DFT results

When the (11-20) surface of SrTiSn3 (space group P63/mmc) (6.9 Å film) is calculated with HSE06 hybrid DFT (remark: doubtful: it includes the strain energy of another functional's geometry), the surface formation energy is 1.02 J/m². We ran r2SCAN meta-GGA on La2NBi (100) (space group P4/nmm) (9.5 Å thick layer) and found that its surface formation energy is 0.83 J/m². We ran optB88-vdW on the (010) surface of Hf2N (space group Pnnm) (8.2 Å film) (remark: doubtful: it includes the strain energy of another functional's geometry) and found that its surface formation energy is 2.67 J/m². We ran HSE06 hybrid DFT on TiSiSb (100) (space group P4/nmm) (5.4 Å thick layer) (remark: doubtful: it includes the strain energy of another functional's geometry) and found that its surface formation energy is 1.64 J/m². We ran r2SCAN meta-GGA on ZnPd2V (110) (space group P4/mmm) (5.8 Å thick layer) and found that its surface formation energy is 1.89 J/m². We ran N12 on Ga4InAs4Sb (100) (space group Imm2) (8.3 Å thick layer) (remark: doubtful: it includes the strain energy of another functional's geometry) and found that its surface formation energy is 0.49 J/m². When the (110) surface of Fe4Rh5Zn (space group P4/mmm) (6.3 Å film) is calculated with HSE06 hybrid DFT (remark: doubtful: it includes the strain energy of another functional's geometry), the surface formation energy is 2.16 J/m². When the (110) surface of LiGaO2 (space group I-42d) (7.9 Å film) is calculated with r2SCAN+D3(BJ)-ATM, the surface formation energy is 1.58 J/m². When orthorhombic UB2C (001) (8.1 Å thick layer) is calculated with HSE06 hybrid DFT (remark: doubtful: it includes the strain energy of another functional's geometry), the surface formation energy is 3.28 J/m². When Ni3Rh (001) (space group Pmmn) (8.8 Å thick layer) is calculated with PET-OMat-S (machine-learned potential), the surface formation energy is 2.09 J/m². When NiRhY4 (001) (space group C2/c) (10.1 Å thick layer) is calculated with SOGGA (remark: doubtful: it includes the strain energy of another functional's geometry), the surface formation energy is 1.20 J/m². When Fe4TaHf5 (110) (space group P4/mmm) (8.8 Å thick layer) is calculated with r2SCAN meta-GGA, the surface formation energy is 2.41 J/m². When FeCuSr2O3S (100) (space group P4/nmm) (3.8 Å thick layer) is calculated with r2SCAN meta-GGA, the surface formation energy is 0.84 J/m². We ran DFT-LDA on SnNi2Sb (100) (space group Pmmn) (11.9 Å thick layer) (remark: doubtful: it includes the strain energy of another functional's geometry) and found that its surface formation energy is 1.43 J/m². When ZnCo3 (10-10) (space group R-3m) (4.3 Å thick layer) is calculated with HSEsol (remark: doubtful: it includes the strain energy of another functional's geometry), the surface formation energy is 2.01 J/m². When the (100) surface of ScPtPdZn (space group I-4m2) (8.2 Å film) is calculated with PET-OMAD-S (machine-learned potential), the surface formation energy is 1.57 J/m². We ran r2SCAN+rVV10 on the (100) surface of Ag2Sn3Se8 (space group C2/m) (12.5 Å film) and found that its surface formation energy is 0.06 J/m². We ran SOGGA on Zn3TiSc2 (101) (space group P4/mmm) (12.3 Å thick layer) (remark: doubtful: it includes the strain energy of another functional's geometry) and found that its surface formation energy is 1.93 J/m². We ran vdW-DF2 on the (110) surface of Ti4Nb4Ir (space group I4/mmm) (13.6 Å film) (remark: doubtful: it includes the strain energy of another functional's geometry) and found that its surface formation energy is 1.75 J/m². When In2Y6N (111) (space group Fm-3m) (22.1 Å thick layer) is calculated with DFT (PBEsol), the surface formation energy is 1.13 J/m². When CdNa6Ge2 (010) (space group C2/m) (10.4 Å thick layer) is calculated with vdW-DF-cx (remark: doubtful: it includes the strain energy of another functional's geometry), the surface formation energy is 0.54 J/m². When Zn3HgSTe3 (010) (space group Amm2) (8.5 Å thick layer) is calculated with DFT (PBEsol), the surface formation energy is 0.34 J/m². We ran MS-PBEl on the (11-20) surface of RuRh2 (space group P-3m1) (4.0 Å film) (remark: doubtful: it includes the strain energy of another functional's geometry) and found that its surface formation energy is 2.74 J/m². When the (11-20) surface of SrNiCu2 (space group R3m) (10.3 Å film) is calculated with HSE06 hybrid DFT (remark: doubtful: it includes the strain energy of another functional's geometry), the surface formation energy is 0.95 J/m². When the (0001) surface of Pt2AuTe3 (space group P-3m1) (5.1 Å film) is calculated with r2SCAN+SOC (remark: doubtful: it includes the strain energy of another functional's geometry), the surface formation energy is 0.25 J/m². We ran r2SCAN meta-GGA on CdAg2SiTe4 (100) (space group I-42m) (9.4 Å thick layer) and found that its surface formation energy is 0.50 J/m². When the (100) surface of HfZrTi2As2 (space group I4mm) (5.6 Å film) is calculated with DFT (PBEsol), the surface formation energy is 2.11 J/m². We ran HSEsol on the (010) surface of Sc6GeTe5 (space group C2/m) (12.2 Å film) (remark: doubtful: it includes the strain energy of another functional's geometry) and found that its surface formation energy is 0.71 J/m². We ran DFT (PBEsol) on Sn2PbTe3 (010) (space group Immm) (12.7 Å thick layer) and found that its surface formation energy is 0.22 J/m². We ran mBEEF on Pd2LaGeSb (110) (space group P4/nmm) (8.9 Å thick layer) (remark: doubtful: it includes the strain energy of another functional's geometry) and found that its surface formation energy is 1.04 J/m². When Sn2Ni2ScLa (10-10) (space group P-3m1) (15.3 Å thick layer) is calculated with HSE03 (remark: doubtful: it includes the strain energy of another functional's geometry), the surface formation energy is 1.61 J/m². We ran SevenNet-l3i5 (machine-learned potential) on ScGdSi (100) (space group I4/mmm) (8.3 Å thick layer) and found that its surface formation energy is 1.00 J/m².